r²SCAN+rVV10 predicts that C₁₂H₃₀N₂O₁₄ (P1̄, triclinic) has an average Bader volume of C of 7.3 Å^3, an average Bader volume of H of 5.3 Å^3, an average Bader volume of O of 14.9 Å^3 and an average Bader volume of N of 5.7 Å^3.
DFT-r2SCAN gives Pd9Pt2Au (P4/mmm) an average Bader volume of Pd of 14.6 Å^3, an average Bader volume of Pt of 16.9 Å^3 and an average Bader volume of Au of 17.1 Å^3.
DFT-r2SCAN gives LaCoZn2Ga (P4/mmm) an average Bader volume of La of 23.7 Å^3, an average Bader volume of Co of 14.9 Å^3, an average Bader volume of Zn of 18.5 Å^3 and an average Bader volume of Ga of 20.4 Å^3.
r²SCAN+rVV10 gives C₁₄H₁₄Cl₂N₄O₄ (P2₁/c, monoclinic) an average Bader volume of C of 9.0 Å^3, an average Bader volume of H of 4.8 Å^3, an average Bader volume of O of 16.1 Å^3, an average Bader volume of N of 15.3 Å^3 and an average Bader volume of Cl of 30.0 Å^3.
DFT-r2SCAN predicts that Y₂MgRh₂ (C2/c, monoclinic) has an average Bader volume of Y of 16.9 Å^3, an average Bader volume of Mg of 7.9 Å^3 and an average Bader volume of Rh of 31.8 Å^3.
r²SCAN+U+rVV10 predicts that ScCrO2Cl2 (Pmm2) has an average Bader volume of Sc of 8.7 Å^3, an average Bader volume of Cr of 8.6 Å^3, an average Bader volume of O of 13.0 Å^3 and an average Bader volume of Cl of 29.6 Å^3.
DFT-r2SCAN predicts that Ta2O5 (C2/m) has an average Bader volume of Ta of 10.9 Å^3 and an average Bader volume of O of 19.0 Å^3.
DFT-r2SCAN predicts that Y3Rh9GeB2 (P-3m1) has an average Bader volume of Y of 14.2 Å^3, an average Bader volume of Rh of 18.8 Å^3, an average Bader volume of Ge of 12.5 Å^3 and an average Bader volume of B of 6.1 Å^3.
DFT-r2SCAN predicts that NaLiLa₂Ti₄O₁₂ (P1, triclinic) has an average Bader volume of Na of 8.3 Å^3, an average Bader volume of Li of 3.7 Å^3, an average Bader volume of La of 16.9 Å^3, an average Bader volume of Ti of 6.8 Å^3 and an average Bader volume of O of 13.2 Å^3.
DFT-r2SCAN gives LaMg₄Rh₂ (P4₂/mnm, tetragonal) an average Bader volume of La of 23.1 Å^3, an average Bader volume of Mg of 8.3 Å^3 and an average Bader volume of Rh of 43.5 Å^3.
DFT-r2SCAN predicts that BaYAg2 (P4/mmm) has an average Bader volume of Ba of 29.8 Å^3, an average Bader volume of Y of 17.5 Å^3 and an average Bader volume of Ag of 33.0 Å^3.
DFT-r2SCAN gives NbPd₂Cu (I4/mmm, tetragonal) an average Bader volume of Nb of 13.2 Å^3, an average Bader volume of Pd of 16.5 Å^3 and an average Bader volume of Cu of 12.3 Å^3.
DFT-r2SCAN gives Hf2ON2 (P1) an average Bader volume of Hf of 10.7 Å^3, an average Bader volume of O of 13.2 Å^3 and an average Bader volume of N of 14.4 Å^3.
DFT-r2SCAN predicts that Ba2Ga7Ge (P-4m2) has an average Bader volume of Ba of 26.1 Å^3, an average Bader volume of Ga of 21.3 Å^3 and an average Bader volume of Ge of 23.7 Å^3.
DFT-r2SCAN predicts that Hf₂AuZn₂ (P4/mbm, tetragonal) has an average Bader volume of Hf of 15.3 Å^3, an average Bader volume of Au of 24.9 Å^3 and an average Bader volume of Zn of 16.0 Å^3.
DFT-r2SCAN gives Hf₃CoBi (P2₁/m, monoclinic) an average Bader volume of Hf of 17.6 Å^3, an average Bader volume of Co of 17.7 Å^3 and an average Bader volume of Bi of 33.1 Å^3.
r²SCAN+rVV10 gives PdGeTeS₂ (C2/m, monoclinic) an average Bader volume of Pd of 20.7 Å^3, an average Bader volume of Ge of 14.9 Å^3, an average Bader volume of Te of 31.4 Å^3 and an average Bader volume of S of 27.1 Å^3.
DFT-r2SCAN predicts that Sc₃MgCu₈ (P3m1, trigonal) has an average Bader volume of Sc of 11.6 Å^3, an average Bader volume of Mg of 6.2 Å^3 and an average Bader volume of Cu of 16.7 Å^3.
DFT-r2SCAN gives AuTi₃S₆ (R3̄, rhombohedral) an average Bader volume of Au of 19.8 Å^3, an average Bader volume of Ti of 8.9 Å^3 and an average Bader volume of S of 24.1 Å^3.
DFT-r2SCAN gives ScSb2 (Pnma) an average Bader volume of Sc of 12.3 Å^3 and an average Bader volume of Sb of 30.9 Å^3.
DFT-r2SCAN gives Sc4Mg5Co2 (P2/m) an average Bader volume of Sc of 14.4 Å^3, an average Bader volume of Mg of 22.1 Å^3 and an average Bader volume of Co of 32.6 Å^3.
r²SCAN+rVV10 gives Cs₆NbP₄ (P6₃mc, hexagonal) an average Bader volume of Cs of 40.1 Å^3, an average Bader volume of Nb of 16.3 Å^3 and an average Bader volume of P of 41.3 Å^3.
DFT-r2SCAN gives BaAgAu₄ (F4̄3m, cubic) an average Bader volume of Ba of 22.5 Å^3, an average Bader volume of Ag of 21.9 Å^3 and an average Bader volume of Au of 21.3 Å^3.
DFT-r2SCAN gives Y₂Ga₃Al₃ (Pmmm, orthorhombic) an average Bader volume of Y of 15.3 Å^3, an average Bader volume of Ga of 21.7 Å^3 and an average Bader volume of Al of 18.9 Å^3.